First-principles data

formula; symmetry; system; functional; remark; result
α-Bi2Se3; -; As_i; DD-RSH-CAM; -; "distance from the As atom to its nearest neighbour, Se (charge +3) 2.68 Å; distance from the As atom to its nearest neighbour, Se (charge -1) 2.34 Å"
cristobalite-like GeSe2; I-42d, No. 122; As_i; r2SCAN+rVV10; this charge state isn't settled; "distance from the As atom to its nearest neighbour, Se (charge +3) 2.62 Å; distance from the As atom to its nearest neighbour, Se (charge +1) 2.40 Å"